First-principles data

| Compound | Space group | Case | Theory | Remark | Highest-frequency Γ mode without LO–TO splitting [cm^-1] |
|---|---|---|---|---|---|
| GeSi<sub>2</sub>O<sub>6</sub> | C2 | under uniaxial strain of +2% in the [001] direction | DFT-PBE | without LO-TO splitting | 1087 |
| Ru<sub>4</sub>Nb<sub>3</sub>Ti | Cmmm | - | SevenNet-l3i5 (machine-learned potential) | without LO-TO splitting | 208 |